DFT results

HSE06+BSE predicts that CaV2O6 (C2/m) has an exciton binding energy (lowest direct state) of 1.824 eV, an energy of the first bright exciton of 2.691 eV and an index of refraction n at a wavelength of 589 nm accounting for electron-hole attraction of 2.121.

HSE06+BSE gives CLaN2O2Sc (P3m1) (on the lattice of LaYCN2O2) (remark: doubtful) an exciton binding energy (lowest direct state) of 0.489 eV and an index of refraction n at a wavelength of 589 nm accounting for electron-hole attraction of 2.188.

HSE06+BSE gives KLiO4Se (F-43m) an exciton binding energy (lowest direct state) of 2.589 eV, an energy of the first bright exciton of 4.876 eV and an index of refraction n at a wavelength of 589 nm accounting for electron-hole attraction of 1.581.

HSE06+BSE predicts that F6GeInNa (P312) has an exciton binding energy (lowest direct state) of 1.022 eV, an energy of the first bright exciton of 3.978 eV and an index of refraction n at a wavelength of 589 nm accounting for electron-hole attraction of 1.757.

HSE06+BSE predicts that HfZrO4 (I-4m2) (-0.75% biaxial strain in the (001) plane) has an exciton binding energy (lowest direct state) of 0.601 eV, an energy of the first bright exciton of 5.421 eV and an index of refraction n at a wavelength of 589 nm accounting for electron-hole attraction of 2.111.

HSE06+BSE gives GeS2 (P4_12_12) an exciton binding energy (lowest direct state) of 0.444 eV and an index of refraction n at a wavelength of 589 nm accounting for electron-hole attraction of 2.628. Experimentally, GeS2 (amorphous) has a refractive index of 2.2 (at 589 nm).

HSE06+BSE predicts that HfO3Sr (Cmcm) (+2% biaxial strain in the (001) plane) has an exciton binding energy (lowest direct state) of 0.578 eV and an index of refraction n at a wavelength of 589 nm accounting for electron-hole attraction of 2.112.

HSE06+BSE predicts that GeO8Si2Ti (Immm) (-0.8% biaxial strain in the (001) plane) has an exciton binding energy (lowest direct state) of 0.627 eV and an index of refraction n at a wavelength of 589 nm accounting for electron-hole attraction of 2.084.

HSE06+BSE gives BaO6ScSrTa (Cm) an exciton binding energy (lowest direct state) of 0.513 eV and an index of refraction n at a wavelength of 589 nm accounting for electron-hole attraction of 2.241.

G0W0+BSE gives SrCaF4 (Cmmm) an exciton binding energy (lowest direct state) of 1.715 eV, an energy of the first bright exciton of 8.781 eV and an index of refraction n at a wavelength of 589 nm accounting for electron-hole attraction of 1.452.

HSE06+BSE gives ILiO3 (P6_3) (+1.6% biaxial strain in the (0001) plane) an exciton binding energy (lowest direct state) of 1.260 eV, an energy of the first bright exciton of 4.144 eV and an index of refraction n at a wavelength of 589 nm accounting for electron-hole attraction of 2.049. Experiment gives unstrained ILiO3 (P63) a refractive index of 1.86 (single crystal).

HSE06+BSE gives BrCs3F2 (P-3m1) (-4.5% biaxial strain in the (10-10) plane, other dimensions held) an exciton binding energy (lowest direct state) of 0.781 eV, an energy of the first bright exciton of 4.962 eV and an index of refraction n at a wavelength of 589 nm accounting for electron-hole attraction of 1.742.

HSE06+BSE predicts that CsK4F5 (C2/m) has an exciton binding energy (lowest direct state) of 1.414 eV, an energy of the first bright exciton of 6.505 eV and an index of refraction n at a wavelength of 589 nm accounting for electron-hole attraction of 1.487.

HSE06+BSE predicts that LaS2 (C2/m) (remark: doubtful) has an exciton binding energy (lowest direct state) of 0.372 eV, an energy of the first bright exciton of 2.961 eV and an index of refraction n at a wavelength of 589 nm accounting for electron-hole attraction of 2.820.

HSE06+BSE gives wolframite-type InNbO4 (+4.5% shear strain between [100] and [010]) an exciton binding energy (lowest direct state) of 0.570 eV, an energy of the first bright exciton of 4.569 eV and an index of refraction n at a wavelength of 589 nm accounting for electron-hole attraction of 2.297.

HSE06+BSE predicts that CsClF6 (R-3) (+0.8% biaxial strain in the (0001) plane) has an exciton binding energy (lowest direct state) of 3.002 eV and an energy of the first bright exciton of 2.467 eV.